| Formula | Space group | Theory | net magnetic moment μ [μB/atom] |
|---|---|---|---|
| KBa2LuSi2O8 | No. 15 | r2SCAN meta-GGA | 0.00 |
| SrZnSn | No. 194 | r2SCAN meta-GGA | 0.00 |
| maricite-type AgMgVO4 | - | r²SCAN+rVV10 | 0.00 |
| AgZn2GaTe4 | Pmn21 | r²SCAN+rVV10 | 0.00 |
| LaB3O6 | Pca21 | HSE06 hybrid DFT | 0.00 |
| spinel-type potassium tetracyanozincate | - | r2SCAN meta-GGA | 0.00 |
| CsInSnTe4 | No. 82 | r2SCAN meta-GGA | 0.00 |
| Na2PdBr6 | No. 162 | r²SCAN+rVV10 | 0.00 |